Na4Y3AsS8 [R-3m] was studied in r2SCAN + SOC, where its VB spin splitting equals 0.00 meV, its linear-in-k valence-band spin-splitting parameter equals 0.00 eV Å, its spin splitting ΔCB equals 0.00 meV and its linear spin-splitting coefficient of the conduction band equals 0.00 eV Å. K4MnF6 [R-3c] was studied in r2SCAN+U, where its average spin moment per Mn atom including induced moments equals 5 μB. ZrNBr [R-3m] was studied in HSE06 hybrid DFT, where its theoretical smallest direct gap equals 3.06 eV and its theoretical band gap in the presence of spin-orbit coupling equals 2.34 eV. C10H16CaCuO10 [P-1] was studied in r2SCAN+rVV10, where its B/G ratio equals 2.55, its compressional wave velocity equals 4.18 km/s, its S-wave velocity VS equals 2.12 km/s, its average elastic wave velocity vm equals 2.38 km/s, its Debye temperature equals 337 K and its κph,min equals 1.1 W/(m·K). Within r2SCAN meta-GGA, MoSb2Se [P21/c] is found to have an ε″ (interband, 0.5 eV) of 19, an ε″ (interband, 0.75 eV) of 7.3, an ε″ (interband, 1 eV) of 4.3, an ε″ (interband, 1.25 eV) of 7.9, an ε″ (interband, 1.5 eV) of 11 and an ε″ (interband, 2 eV) of 17. Within r2SCAN+rVV10, C14H11NO4 [C2/c] is found to have an atomic volume of 9.3 Å^3/atom. Within r2SCAN meta-GGA, LaMgPd [P-62m] is found to have an electronic DOS at the Fermi energy of 0.72 per eV per atom. Within r2SCAN meta-GGA, VNi6Si [P4/mmm] is found to have a modulus of rigidity (G) of 112 GPa, an E-modulus of 290 GPa, a lateral contraction ratio ν of 0.30, a crystallographic density Dx of 8.41 g/cc, a bulk modulus of 238 GPa and a universal elastic anisotropy index of 0.55.